Relaxed structures from a DFT study of one Se atom on free-standing graphene with a divacancy whose 4 rim atoms are replaced by N

They can include metastable forms, forms that only their symmetry keeps from distorting, and reference structures, such as a clean host or a free molecule. Many lattices were held, and may come from another functional. Learned potentials proposed many of the starting structures, and made any amorphous part.

A sheet (66 C, 4 N and 1 Se atoms, net moment 1 μB), relaxed in r2SCAN+rVV10:
71
Lattice="14.7365 0 0 -7.3683 12.7622 0 0 0 14" pbc="T T F"
C 6.775 1.772 6.942
C 5.549 2.49 6.931
C 8.012 2.472 6.945
C 3.091 3.94 6.914
C 5.544 3.905 6.905
C 8.004 3.887 6.932
C 1.864 4.648 6.914
C 4.318 4.621 6.889
C 6.772 4.598 6.908
C 9.233 4.587 6.945
C 4.299 6.026 6.874
C 6.758 6.008 6.903
C 9.22 6.008 6.941
C -0.62 6.053 6.93
C 1.84 6.051 6.889
C 3.066 6.737 6.874
C 5.525 6.711 6.887
C 7.986 6.71 6.928
C -1.855 6.755 6.942
C 0.607 6.755 6.904
C 3.047 8.142 6.887
C 5.501 8.115 6.91
C -1.868 8.176 6.945
C 0.594 8.165 6.907
C 4.275 8.823 6.91
C -0.638 8.876 6.932
C 1.821 8.858 6.903
C -0.647 10.291 6.944
C 1.816 10.272 6.928
C 0.59 10.991 6.94
C 9.215 0.343 6.966
C 11.681 0.286 7.028
C 4.304 0.383 6.984
C 6.754 0.358 6.952
C 11.739 1.73 7.025
C 1.898 1.839 7.027
C 4.321 1.8 6.958
C 9.245 1.76 6.968
C 10.494 2.449 6.987
C 3.105 2.537 6.961
C 12.96 2.502 7.031
C 0.642 2.565 7.027
C -1.822 3.92 6.984
C 10.466 3.875 6.969
C 0.642 3.959 6.961
C -0.604 4.643 6.958
C 11.678 4.61 6.967
C -3.069 6.029 6.952
C 10.435 6.734 6.952
C 7.969 8.12 6.954
C -4.313 8.153 6.966
C 6.723 8.804 6.955
C 9.188 8.843 6.981
C -3.101 8.887 6.968
C 4.26 10.226 6.955
C 6.724 10.198 7.019
C -5.595 10.261 7.027
C -3.129 10.314 6.987
C 5.467 10.923 7.019
C -4.373 11.033 7.025
C -1.879 11.003 6.968
C 3.045 10.963 6.954
C -1.849 12.42 6.967
C 0.612 12.405 6.952
C 3.062 12.38 6.981
C -4.316 12.477 7.031
Se 14.735 0 7.126
N 1.945 0.483 7.079
N -0.557 1.927 7.079
N 7.922 10.836 7.072
N 5.421 12.28 7.072

A sheet (66 C, 4 N and 1 Se atoms, net moment 2 μB), relaxed in r2SCAN+rVV10:
71
Lattice="14.7365 0 0 -7.3683 12.7622 0 0 0 14" pbc="T T F"
C 9.22 0.344 6.199
C 11.715 0.279 6.207
C 6.751 0.355 6.213
C 11.74 1.73 6.195
N -0.573 1.835 6.24
C 6.765 1.771 6.209
C 9.241 1.759 6.192
C 10.5 2.446 6.189
C 5.531 2.484 6.221
C 8.005 2.472 6.195
C 12.984 2.477 6.209
C -1.821 3.906 6.204
C 0.621 3.924 6.231
C 3.068 3.911 6.207
C 5.532 3.901 6.197
C 7.997 3.891 6.192
C 10.466 3.879 6.191
C -0.608 4.627 6.207
C 1.845 4.626 6.21
C 4.299 4.61 6.188
C 6.763 4.603 6.19
C 9.23 4.593 6.192
C 11.68 4.605 6.196
C -3.071 6.028 6.2
C -0.619 6.045 6.199
C 1.838 6.038 6.193
C 4.295 6.028 6.179
C 6.755 6.02 6.194
C 9.216 6.017 6.204
C -1.851 6.749 6.203
C 0.607 6.747 6.198
C 3.065 6.738 6.184
C 5.525 6.733 6.186
C 7.982 6.73 6.216
C 10.435 6.738 6.207
C 5.514 8.149 6.203
C -4.31 8.16 6.23
C -1.861 8.17 6.217
C 0.599 8.162 6.201
C 3.058 8.151 6.192
C -3.093 8.882 6.242
C -0.631 8.872 6.214
C 1.828 8.862 6.199
C 4.284 8.851 6.209
C -0.638 10.288 6.22
C 1.823 10.275 6.202
C 4.28 10.261 6.229
C -1.871 11 6.245
C 0.597 10.99 6.207
C 3.057 10.974 6.208
N 5.493 12.34 6.232
C -1.854 12.414 6.235
C 0.612 12.407 6.205
C 3.075 12.386 6.205
C 4.287 0.37 6.275
C 1.839 1.786 6.349
C 4.3 1.787 6.262
C 0.579 2.505 6.273
C 3.059 2.492 6.264
C 7.97 8.144 6.255
C 6.74 8.866 6.258
C 9.191 8.864 6.268
C -3.113 10.305 6.277
C 6.742 10.276 6.341
C -4.354 11.022 6.348
C 5.488 11.008 6.267
C -5.573 10.273 6.361
C -4.315 12.451 6.366
N 1.877 0.414 6.513
N 7.948 10.93 6.504
Se -6.676 12.36 7.821

A sheet (66 C, 4 N and 1 Se atoms), relaxed in r2SCAN+rVV10:
71
Lattice="14.7365 0 0 -7.3683 12.7622 0 0 0 14" pbc="T T F"
N 1.876 0.408 5.804
C 1.871 1.735 5.834
C 0.582 2.476 5.844
N -0.576 1.814 5.874
C 4.313 1.785 5.933
C 3.084 2.489 5.906
C 0.629 3.904 5.908
C 3.087 3.905 5.928
C 1.857 4.615 5.928
C -4.339 12.479 5.93
C 4.299 0.374 5.954
C 6.769 0.355 6.017
C 6.783 1.772 6.006
C 5.553 2.485 5.966
C 8.021 2.47 6.038
C 12.993 2.477 6.007
C -1.807 3.899 5.994
C 5.549 3.896 5.975
C 8.013 3.888 6.026
C 10.482 3.877 6.04
C -0.593 4.619 5.95
C 4.314 4.607 5.96
C 6.782 4.597 6.007
C 9.247 4.589 6.033
C 11.694 4.603 6.026
C -3.057 6.027 6.024
C -0.604 6.043 5.975
C 1.853 6.03 5.963
C 4.311 6.025 5.989
C 6.773 6.015 6.032
C 9.232 6.011 6.043
C 0.621 6.745 5.979
C 3.084 6.737 5.992
C 5.541 6.727 6.033
C 10.451 6.734 6.044
C -1.837 6.75 6.01
C -1.852 8.173 6.028
C 0.615 8.165 6.016
C 3.082 8.157 6.041
C -0.618 8.874 6.026
C -3.124 10.319 6.034
C -0.626 10.294 6.033
C -4.364 11.034 6.043
C -1.864 11.007 6.013
C -1.842 12.419 5.998
C 9.241 0.347 6.096
C 9.257 1.758 6.086
C 10.512 2.445 6.093
C 7.998 6.717 6.062
C 5.536 8.141 6.097
C 7.986 8.139 6.119
C -4.302 8.159 6.066
C -3.089 8.885 6.051
C 1.848 8.866 6.054
C 4.312 8.856 6.099
C 9.2 8.858 6.118
C 1.848 10.28 6.108
C 0.613 10.992 6.065
C 0.631 12.408 6.055
C 11.754 1.73 6.168
C 6.759 8.845 6.172
C -5.605 10.287 6.172
C 4.318 10.273 6.218
C 3.08 10.976 6.201
C 3.1 12.393 6.202
C 11.703 0.313 6.354
C 6.805 10.262 6.355
N 7.962 10.92 6.371
C 5.526 10.973 6.452
N 5.435 12.311 6.795
Se 13.835 0.159 8.196
